First-principles data

| Formula | Symmetry | System | Functional | Remark | Result | experimental value |
|---|---|---|---|---|---|---|
| Ba2SnF8 | #12 | - | r2SCAN+D3(BJ)-ATM | - | relative permittivity εr (electronic contribution, averaged over directions) 2.146; n∞ (orientational average) 1.465 | - |
| RbSrCaO6I | #146 | - | r2SCAN | - | relative permittivity εr (electronic contribution, averaged over directions) 3.021; n∞ (orientational average) 1.738 | - |
| Ba2SiS2Se2 | #11 | - | r2SCAN | - | relative permittivity εr (electronic contribution, averaged over directions) 4.705; n∞ (orientational average) 2.169 | - |
| Rb2K3AuO2Te | #25 | - | r2SCAN+D4 | - | relative permittivity εr (electronic contribution, averaged over directions) 3.175; n∞ (orientational average) 1.782 | - |
| CuSn2GaO4 | #12 | - | PBEsol | doubtful | relative permittivity εr (electronic contribution, averaged over directions) 9.043; n∞ (orientational average) 3.007 | - |
| K2Mg2AsP | #11 | superlattice period 2 + 2 | PBEsol | - | relative permittivity εr (electronic contribution, averaged over directions) 6.504; average lattice thermal conductivity at 300 K 3.127 W/m·K; average lattice thermal conductivity of the isotopically pure crystal at 300 K 3.160 W/m·K; n∞ (orientational average) 2.550 | - |
| SrCaYAgSe4 | #10 | under biaxial strain of +1.6% in the (001) plane | PBEsol | doubtful | relative permittivity εr (electronic contribution, averaged over directions) 7.247; n∞ (orientational average) 2.692 | - |
| LiTaPtZn | #216 | - | PBEsol | doubtful | relative permittivity εr (electronic contribution, averaged over directions) 21.57; n∞ (orientational average) 4.645 | - |
| KRbLi2Te2 | #99 | - | PBEsol | - | relative permittivity εr (electronic contribution, averaged over directions) 4.591; n∞ (orientational average) 2.143; optical birefringence (extraordinary minus ordinary) -0.086 | - |
| SrAg2Te2 | #164 | - | PBEsol | doubtful | relative permittivity εr (electronic contribution, averaged over directions) 9.876; n∞ (orientational average) 3.143 | - |
| Lu2AlGaW2O12 | #147 | - | r2SCAN+D3(BJ)-ATM | - | relative permittivity εr (electronic contribution, averaged over directions) 4.345; n∞ (orientational average) 2.084; optical birefringence (extraordinary minus ordinary) -0.064 | - |
| LaY2Tl3Se6 | #12 | - | PBEsol | - | relative permittivity εr (electronic contribution, averaged over directions) 8.496; n∞ (orientational average) 2.915 | - |
| KRbZnSe2 | #46 | - | PBEsol | - | relative permittivity εr (electronic contribution, averaged over directions) 4.391; n∞ (orientational average) 2.095 | - |
| NaTlInNbTe4 | #23 | - | PBEsol | doubtful | relative permittivity εr (electronic contribution, averaged over directions) 13.03; n∞ (orientational average) 3.609 | - |
| SrI2 (strontium iodide) | #189 | - | PBEsol | - | relative permittivity εr (electronic contribution, averaged over directions) 4.813; n∞ (orientational average) 2.194; optical birefringence (extraordinary minus ordinary) -0.026 | SrI2 (Pbca): refractive index = 2.05 (at 435 nm, Eu-doped) |
| Mg3ZnGe2O8 | #8 | - | PBEsol | - | relative permittivity εr (electronic contribution, averaged over directions) 3.982; n∞ (orientational average) 1.996 | - |